r2SCAN on HSE06 geometries run on cubic boron nitride, oxygen-vacancy pair (O(N)–V(N)), charge +1, spin 1/2, about Cs symmetry, nucleus: B with 3 N at 1.54 to 1.61 Å and 1 B at 1.93 Å, 1.93 Å from the atom with the most spin (remark: this charge is never the stable one) finished: quadrupole coupling eQVzz/h of ¹¹B = 0.75 MHz, net spin on the atom (in its Voronoi cell) = 0.170 electrons